Computed values

[TASK] extra B atom at an interstitial site near the amorphous Al2O3/amorphous InGa3Zn2O8 interface, 1.4 Å into the amorphous InGa3Zn2O8 from interface 2, bonded to 4 O at charge +3, bonded to 1 Ga + 2 O at charge +1 (remark: one site in one model; one charge is only metastable; includes a wider rearrangement of the stack; not converged with the cell's size; an unsure charge correction; its depth differs with its charge; the same calculation in HSE06 missed its lab check): transition level above valence band of amorphous InGa3Zn2O8 (+3/+2) = 4.46 eV